First-principles data

We ran optB88-vdW//rev-vdW-DF2 on the reaction Al(N(CH3)2)2(dmap)* → Al(N(CH3)2)(dmap)* + N(CH3)2* on Al-terminated NiAl(100) (dmap: 1-dimethylamino-2-propoxide) (remark: the same calculation in rev-vdW-DF2 missed its lab check) and found that its activation barrier relative to the adsorbed reactant is 0.61 eV and its apparent activation energy relative to the gas-phase reactant is -2.87 eV.
We ran RPBE//rev-vdW-DF2 on SiClF* → SiF* + Cl* on Si-terminated HfSi(210) (b < c < a) and found that its activation barrier relative to the adsorbed reactant is 0.18 eV.
We ran rev-vdW-DF2 on the reaction Ti(N(CH3)2)3(Cp)* → Ti(N(CH3)2)3* + (Cp)* on Si-terminated C54-TiSi2(111) precovered with 2.8 (Cp) per nm² (1.82 nm² cell) (remark: this method missed its lab check on clean surfaces' barriers) and found that its activation barrier relative to the adsorbed reactant is 2.76 eV and its apparent activation energy relative to the gas-phase reactant is 2.07 eV.
When SiH4* → SiH3* + H*, Ni/Si-terminated NiSi(111), 1.9 Me-amd nm⁻² precoverage (1.54 nm² cell, Me-amd: N,N'-dimethylacetamidinate) is calculated with rev-vdW-DF2 (remark: this method missed its lab check on clean surfaces' barriers; an adsorbed state may be short-lived; the search may have missed a lower arrangement of the layer), the activation barrier relative to the adsorbed reactant is 0.31 eV.